compound; symmetry; case; theory; remark; result
YZrZn4; No. 216; neutral V_Y, 24-atom cell; r²SCAN; -; density of states within about 0.4 eV of the Fermi level 0.744 states/eV per atom
Fe5PtPd4; P4/mmm; Li substituting for Pd (site 1 of 2), 25% Li; HSEsol; -; "density of states within about 0.4 eV of the Fermi level 0.455 states/eV per atom; spin polarisation near the Fermi level -52.80 %; net spin moment of the cell 17.45 μB; largest spin moment on one atom 3.464 μB"
TaMn2Si; No. 225; Zn_Si, 1 in 8; HSE; doubtful: the cells may be in different spin or electronic states, so their differences needn't come from the stated change; "density of states within about 0.4 eV of the Fermi level 0.252 states/eV per atom; largest spin moment on one atom 0.962 μB"
Rh4Cu5; I4/mmm; neutral N interstitial, 27-atom cell; r2SCAN+rVV10+SOC; -; density of states within about 0.4 eV of the Fermi level 0.914 states/eV per atom
BaAu2AlSn; No. 67; Ge_Sn, 1 in 6; r²SCAN; -; density of states within about 0.4 eV of the Fermi level 0.439 states/eV per atom
Mg4Y5Ag; No. 123; neutral V_Y (site 2 of 3), 40-atom cell; GGA-PBEsol; -; density of states within about 0.4 eV of the Fermi level 1.048 states/eV per atom
Cd2Au2InSn; No. 115; -; revTPSS; -; density of states within about 0.4 eV of the Fermi level 0.354 states/eV per atom
Sr3Nb2O7; I4/mmm; -; r²SCAN; -; density of states within about 0.4 eV of the Fermi level 0.231 states/eV per atom
ZrTi2Ni9; No. 12; Mo_Ti, 1 in 6; r2SCAN+rVV10; -; density of states within about 0.4 eV of the Fermi level 0.423 states/eV per atom
Ag5Cu4; No. 107; -; r²SCAN; -; density of states within about 0.4 eV of the Fermi level 0.278 states/eV per atom
Rh3CuAl4; No. 47; neutral V_Al (next to 8 Rh), 32-atom cell; DFT-LDA; -; density of states within about 0.4 eV of the Fermi level 0.385 states/eV per atom
Nb3Au2; No. 139; -; r2SCAN+SOC; -; density of states within about 0.4 eV of the Fermi level 0.627 states/eV per atom
Ca2Rh3Zn; R-3m; Ga substituting for Zn, 1 in 4; r²SCAN; -; density of states within about 0.4 eV of the Fermi level 0.734 states/eV per atom
SrScP; No. 129; S_P, 1 in 8; HSE; -; density of states within about 0.4 eV of the Fermi level 0.547 states/eV per atom
Ti4GaSn; No. 187; Ge_Ga, 1 in 6; DFT-LDA; -; density of states within about 0.4 eV of the Fermi level 1.018 states/eV per atom
Au5Ag7; No. 25; neutral V_Ag (site 2 of 5), 36-atom cell; HSE; -; density of states within about 0.4 eV of the Fermi level 0.236 states/eV per atom
ordered In0.6Al0.4As; No. 12; neutral V_As (site 2 of 3), 30-atom cell; GGA-PBEsol; -; density of states within about 0.4 eV of the Fermi level 0.356 states/eV per atom
Ta3V3SiGe2; No. 189; -; DFT-LDA; -; "density of states within about 0.4 eV of the Fermi level 0.954 states/eV per atom; spin polarisation near the Fermi level -2.60 %; largest spin moment on one atom 0.486 μB"
hexagonal HfB2; -; -; MS-PBEl; -; density of states within about 0.4 eV of the Fermi level 0.097 states/eV per atom
CaLa2Zn; P4mm; neutral La vacancy (13-fold site), 32-atom cell; r²SCAN; -; density of states within about 0.4 eV of the Fermi level 1.093 states/eV per atom
FeCoPd2P2; P-4m2; Ag substituting for Pd, 1 in 8; r²SCAN; -; density of states within about 0.4 eV of the Fermi level 0.486 states/eV per atom
fcc Ir; Fm-3m; -; SCAN; -; density of states within about 0.4 eV of the Fermi level 0.792 states/eV per atom
Mo2Rh3Co3; No. 187; -; r²SCAN; -; "density of states within about 0.4 eV of the Fermi level 0.677 states/eV per atom; spin polarisation near the Fermi level -2.00 %; largest spin moment on one atom 1.452 μB"
LiLaSn2; No. 63; Lu_La, 12.5% Lu; r2SCAN+SOC; -; density of states within about 0.4 eV of the Fermi level 0.282 states/eV per atom